2H-cuprous ferrite, at 600 K | r2SCAN+U | median speed (heat carriers along the worst direction): 2.5 km/s | median lifetime (heat carriers along the worst direction): 11 ps
InSe [Pnnm], at 300 K | r2SCAN+rVV10 | median speed (heat carriers along the best direction): 1.4 km/s | median lifetime (heat carriers along the best direction): 26 ps
KCr5S8 [C2/m], at 600 K | DFT-r2SCAN | median speed (heat carriers along the best direction): 2.1 km/s | median lifetime (heat carriers along the best direction): 1.7 ps
InGeS3 [P-31m], at 300 K | r2SCAN+rVV10 | median speed (heat carriers along the worst direction): 1.7 km/s | median lifetime (heat carriers along the worst direction): 44 ps
WMoSeS3 [P3m1], at 600 K | r2SCAN+rVV10 | median speed (heat carriers along the worst direction): 1.5 km/s | median lifetime (heat carriers along the worst direction): 92 ps
Mg2Al2Te2S3 [P-3m1], at 300 K | r2SCAN+rVV10 | median speed (heat carriers along the best direction): 1.9 km/s | median lifetime (heat carriers along the best direction): 12 ps
Y2BiO2 [I4/mmm], at 600 K | DFT-r2SCAN | median speed (heat carriers along the worst direction): 1.7 km/s | median lifetime (heat carriers along the worst direction): 6.3 ps
Sr2Bi2O2Te3 [C2/m], at 600 K | r2SCAN+rVV10 | median speed (heat carriers along the best direction): 1.2 km/s | median lifetime (heat carriers along the best direction): 3.2 ps
VPd2 [Immm], at 300 K | DFT-r2SCAN | median speed (heat carriers along the worst direction): 2.0 km/s | median lifetime (heat carriers along the worst direction): 7.8 ps
silver tellurate [C2/m], at 300 K | DFT-r2SCAN | median speed (heat carriers along the best direction): 3.0 km/s | median lifetime (heat carriers along the best direction): 1.4 ps
MnFeS2 [P-4m2], at 300 K | r2SCAN+rVV10 | median speed (heat carriers along the worst direction): 1.1 km/s | median lifetime (heat carriers along the worst direction): 25 ps
LaYZn2As2O2 [P4mm], at 300 K | DFT-r2SCAN | median speed (heat carriers along the best direction): 1.8 km/s | median lifetime (heat carriers along the best direction): 6.7 ps
AuCd-type MoPt, at 600 K | DFT-r2SCAN | median speed (heat carriers along the worst direction): 1.7 km/s | median lifetime (heat carriers along the worst direction): 7.2 ps
CeSe2S [P21/m], at 300 K | r2SCAN+rVV10 | median speed (heat carriers along the best direction): 1.3 km/s | median lifetime (heat carriers along the best direction): 9.7 ps
NbS4 [C2/c], at 300 K | r2SCAN+rVV10 | median speed (heat carriers along the worst direction): 1.2 km/s | median lifetime (heat carriers along the worst direction): 16 ps
BaHfGe2O7 [C2], at 300 K | DFT-r2SCAN | median speed (heat carriers along the worst direction): 1.9 km/s | median lifetime (heat carriers along the worst direction): 6.1 ps
La3ONSe2 [C2/m], at 300 K | DFT-r2SCAN | median speed (heat carriers along the best direction): 1.6 km/s | median lifetime (heat carriers along the best direction): 7.7 ps
Ta2Se [P4/nmm], at 600 K | r2SCAN+rVV10 | median speed (heat carriers along the best direction): 1.6 km/s | median lifetime (heat carriers along the best direction): 6.4 ps
Mg3PtO2(BO3)2 [C2/m], at 600 K | DFT-r2SCAN | median speed (heat carriers along the worst direction): 2.7 km/s | median lifetime (heat carriers along the worst direction): 13 ps
Sm2OSeF2 [P63/m], at 300 K | DFT-r2SCAN | median speed (heat carriers along the worst direction): 1.5 km/s | median lifetime (heat carriers along the worst direction): 26 ps
CdGa4As4S [R3m], at 300 K | DFT-r2SCAN | median speed (heat carriers along the worst direction): 2.1 km/s | median lifetime (heat carriers along the worst direction): 110 ps
Cu2MgO4 [I4_1/amd], at 600 K | DFT-r2SCAN | median speed (heat carriers along the best direction): 3.6 km/s | median lifetime (heat carriers along the best direction): 4.4 ps
CaPtO3 [Cmcm], at 300 K | DFT-r2SCAN | median speed (heat carriers along the worst direction): 2.2 km/s | median lifetime (heat carriers along the worst direction): 34 ps
Cu3Nb2O8 [P-1], at 300 K | DFT-r2SCAN | median speed (heat carriers along the worst direction): 1.4 km/s | median lifetime (heat carriers along the worst direction): 4.8 ps
Ba2SrCaSb2O [Immm], at 300 K | r2SCAN+rVV10 | median speed (heat carriers along the best direction): 1.7 km/s | median lifetime (heat carriers along the best direction): 8.3 ps
RhTe6Br3 [R-3c], at 300 K | r2SCAN+rVV10 | median speed (heat carriers along the worst direction): 0.94 km/s | median lifetime (heat carriers along the worst direction): 20 ps
barium digermanate [Cmce], at 600 K | DFT-r2SCAN | median speed (heat carriers along the worst direction): 2.1 km/s | median lifetime (heat carriers along the worst direction): 7.9 ps
CsAuSe3 [C2/c], at 300 K | r2SCAN+rVV10 | median speed (heat carriers along the best direction): 0.93 km/s | median lifetime (heat carriers along the best direction): 3.7 ps
GaSnON [Pca2_1], at 600 K | r2SCAN+rVV10 | median speed (heat carriers along the best direction): 2.5 km/s | median lifetime (heat carriers along the best direction): 37 ps
WMoTeSe3 [P-6m2], at 300 K | r2SCAN+rVV10 | median speed (heat carriers along the worst direction): 1.3 km/s | median lifetime (heat carriers along the worst direction): 150 ps
Ba2MnScTe5 [Cmc2_1], at 300 K | r2SCAN+rVV10 | median speed (heat carriers along the worst direction): 0.83 km/s | median lifetime (heat carriers along the worst direction): 16 ps
AuScSnS3 [Cmcm], at 300 K | DFT-r2SCAN | median speed (heat carriers along the worst direction): 1.3 km/s | median lifetime (heat carriers along the worst direction): 43 ps